Computed values

1. SbSc$_2$Se (R$\bar{3}$m): r2SCAN colour CIELAB (L*) 65, colour CIELAB (a*) 0.00, colour CIELAB (b*) -4, colour CIELAB (C*) 4
2. Al$_2$Co$_2$Ir$_2$MnZr (P$\bar{4}$m2): r2SCAN states at Fermi level with spin-orbit coupling 0.19 per eV per atom, cohesive energy with spin-orbit coupling 5.46 eV/atom
3. Ta2VC2 (R-3m): r2SCAN (remark: metallic, and in good metals electrons carry most of the heat) electronic thermal conductivity by Wiedemann Franz at 300 K 45 W/(m K), bulk over shear modulus 1.57, longitudinal sound speed 6.41 km/s, transverse sound speed 3.76 km/s, mean sound speed 4.17 km/s, Debye temperature 544 K, minimum lattice thermal conductivity 1.5 W/(m K)
4. LaMnN$_2$ (Pmmn): r2SCAN bulk modulus 164 GPa
5. FePd6Au (P4/mmm): r2SCAN (remark: metallic, and in good metals electrons carry most of the heat) bulk over shear modulus 3.23, longitudinal sound speed 4.54 km/s, transverse sound speed 2.13 km/s, mean sound speed 2.39 km/s, Debye temperature 289 K, minimum lattice thermal conductivity 0.81 W/(m K)
6. Rb2LiCuH4 (Fddd): r2SCAN electron effective mass 0.46 m_e
7. CaCd$_2$O$_6$Te (P2$_1$/c): HSE06 calculated band gap 3.45 eV
8. Cu$_4$InMn (P6$_3$mc): r2SCAN log moment slope with log volume 0.24, hydrostatic bulk modulus 127 GPa